Simulation summary

a single Ir adatom at a B step (with a triangular microfacet) of Rh(111) by transition-state theory on r²SCAN+rVV10 with PBEsol's prefactor (remark: this method missed its lab check on barriers; the adatom is metastable, as it's lower once it enters or rearranges the surface; the slab's magnetism may be an artefact; the prefactor is assumed, and may be tenfold off; only a scale, as the barrier is under 3 kT) => step-down rate per path via exchange with a step-edge atom at 25 °C 1.1e+11 s⁻¹, step-down rate per path via exchange with a step-edge atom at 100 °C 2e+11 s⁻¹, step-down rate per path via exchange with a step-edge atom at 250 °C 3.9e+11 s⁻¹, step-down rate per path via exchange with a step-edge atom at 400 °C 5.7e+11 s⁻¹
single Ir adatom at an Sn-substituted A-type step of Ir(111), with every second edge atom replaced by Sn by transition-state theory on RPBE with r²SCAN+rVV10's prefactor (remark: the same calculation in r2SCAN+rVV10 missed its lab check on barriers; the adatom is metastable, as it's lower once it enters or rearranges the surface; the added element's arrangement is assumed; the prefactor is assumed, and may be tenfold off; only a scale, as the barrier is under 3 kT) => step-down rate per path via exchange with a step-edge atom at 25 °C 1.2e+11 s⁻¹, step-down rate per path via exchange with a step-edge atom at 100 °C 2.2e+11 s⁻¹, step-down rate per path via exchange with a step-edge atom at 250 °C 4.2e+11 s⁻¹, step-down rate per path via exchange with a step-edge atom at 400 °C 6.2e+11 s⁻¹
single adsorbed Ru atom at a B step on Ru(0001) with a triangular microfacet and an ordered Sn in every third edge site by transition-state theory on PBEsol (remark: the same calculation in r2SCAN+rVV10 missed its lab check on barriers; functionals disagree on its spin; the added element's arrangement is assumed; the prefactor is assumed, and may be tenfold off) => step-down rate per path via exchange with a step-edge atom at 25 °C 6.6e+07 s⁻¹, step-down rate per path via exchange with a step-edge atom at 100 °C 5.9e+08 s⁻¹, step-down rate per path via exchange with a step-edge atom at 250 °C 7.2e+09 s⁻¹, step-down rate per path via exchange with a step-edge atom at 400 °C 2.9e+10 s⁻¹
single Cu adatom at an Ta-substituted A-type step of Cu(111), with every second edge atom replaced by Ta by transition-state theory on r²SCAN+rVV10 (remark: this method missed its lab check on barriers; the added element's arrangement is assumed; the prefactor is assumed, and may be tenfold off) => step-down rate per path via exchange with a step-edge atom at 25 °C 7e+10 s⁻¹
single Ir adatom at a close-packed step of fcc Co(100) by transition-state theory on RPBE (remark: the same calculation in r2SCAN+rVV10 missed its lab check on barriers; the adatom is metastable, as it's lower once it enters or rearranges the surface; the prefactor is assumed, and may be tenfold off) => step-down rate per path via exchange with a step-edge atom at 25 °C 0.13 s⁻¹, step-down rate per path via exchange with a step-edge atom at 100 °C 59 s⁻¹, step-down rate per path via exchange with a step-edge atom at 250 °C 64000 s⁻¹, step-down rate per path via exchange with a step-edge atom at 400 °C 3.1e+06 s⁻¹
a single Mo adatom at a close-packed step, with Mg in every second site of its edge, of Mo(110) by transition-state theory on PBEsol with r²SCAN+rVV10's prefactor (remark: the same calculation in r2SCAN+rVV10 missed its lab check on barriers; the adatom is metastable, as it's lower once it enters or rearranges the surface; the added element's arrangement is assumed; the prefactor is assumed, and may be tenfold off) => step-down rate per path via exchange with a step-edge atom at 25 °C 1600 s⁻¹, step-down rate per path via exchange with a step-edge atom at 100 °C 110000 s⁻¹, step-down rate per path via exchange with a step-edge atom at 250 °C 1.3e+07 s⁻¹, step-down rate per path via exchange with a step-edge atom at 400 °C 1.8e+08 s⁻¹
single Cu adatom at a triangular-microfacet step edge (B step) on the (111) face of Al by transition-state theory on r²SCAN+rVV10 (remark: this method missed its lab check on barriers; the prefactor is assumed, and may be tenfold off; only a scale, as the barrier is under 3 kT) => step-down rate per path via exchange with a step-edge atom at 25 °C 1.6e+12 s⁻¹, step-down rate per path via exchange with a step-edge atom at 100 °C 1.8e+12 s⁻¹, step-down rate per path via exchange with a step-edge atom at 250 °C 2e+12 s⁻¹, step-down rate per path via exchange with a step-edge atom at 400 °C 2.1e+12 s⁻¹